DFT results

We ran HSE06 on r2SCAN geometries on an O vacancy (charge +1; the missing O was bonded to 1 In, 1 Ga and 2 Zn; nearest metals Ga at 1.6 Å, In at 2.1 Å, Zn at 2.5 Å, Zn at 2.5 Å and Zn at 3.7 Å) in non-crystalline InGaZnO4 formed by cooling at 3 kelvin per picosecond (remark: not checked against measurements; a learned potential made the glass; this form is never the stable one in HSE06) and found that its standard deviation of the whole ESR pattern from In, Ga and H hyperfine splittings is 100.0 mT, its standard deviation of the whole ESR pattern from In, Ga and H hyperfine splittings (without the nucleus that adds most) is 37.4 mT and its participation ratio of the spin (as a share of a cell of about 170 atoms) is 0.032.